PBEsol gives Zn₂Sn₃O₈ (P6₃mc) (-3% biaxial (0001) strain at constant perpendicular cell length) an energy relative to the unstrained cell of 31.32 meV/atom and a mean in-plane stress, positive in tension of -14.15 GPa.
SevenNet-l3i5 (machine-learned potential) predicts that YScFe₄ (F4̄3m) (-1.5% (001) biaxial strain) has an energy relative to the unstrained cell of 2.876 meV/atom and a mean in-plane stress, positive in tension of -2.038 GPa.
SevenNet-l3i5 (machine-learned potential) gives PtNiSi₂ (Pmn2₁) (+1.6% (100) biaxial strain) an energy relative to the unstrained cell of 2.888 meV/atom and a mean in-plane stress, positive in tension of 2.098 GPa.
PET-MAD-S 1.6 (machine-learned potential) gives rutile GeO₂ (+2.25% shear deformation between [100] and [001]) an energy relative to the unstrained cell of 2.284 meV/atom and a shear stress of 3.496 GPa.
non-SCC DFTB (tight binding) gives α-cristobalite SiO₂ (P4₃2₁2) (+2% axial strain along [110] at fixed cross-section) an energy relative to the unstrained cell of 1.114 meV/atom and a uniaxial stress, positive in tension of 1.330 GPa.
PBE predicts that ordered Hf₀.₅Ti₀.₅O₂ (I4̄m2) (+0.75% shear deformation between [110] and [001]) (remark: doubtful: the cells may differ in a second way, such as a distortion that only some of them made, so their differences needn't come from the stated change) has an energy relative to the unstrained cell of -1.611 meV/atom and a shear stress of 0.522 GPa.
PET-MAD-S 1.6 (machine-learned potential) predicts that InGaPSb (P3m1) (+2% biaxial strain in the (0001) plane) has an energy relative to the unstrained cell of 6.453 meV/atom and a mean in-plane stress, positive in tension of 1.820 GPa.
PET-OMAD-S (machine-learned potential) predicts that Mg₆S₃Te₂Se (P31m) (+1% biaxial (0001) strain at constant perpendicular cell length) has an energy relative to the unstrained cell of 1.630 meV/atom and a mean in-plane stress, positive in tension of 0.972 GPa.